Calculated properties

1. EuMg₅Bi₂Sb₂ (europium magnesium bismuth antimonide) (P3̄m1, #164): r2SCAN+rVV10 calculated electronic band gap 0.00 eV
2. intermetallic CaYMg₂ (Fm3̄m, #225): r2SCAN meta-GGA Ca–Mg nearest-neighbor distance 3.36 Å, Y–Mg nearest-neighbor distance 3.36 Å
3. ZnLuRbTe₂S (Cmcm, #63): r2SCAN+rVV10 hole effective mass along the a axis 0.16 m₀, hole effective mass along the b axis 1.4 m₀, hole eff. mass (c direction) 19 m₀
4. Ta₂BP (P6₃/mmc, #194): r2SCAN meta-GGA real part of the dielectric constant at a wavelength of 633 nm 3.0, ε″(633 nm) 20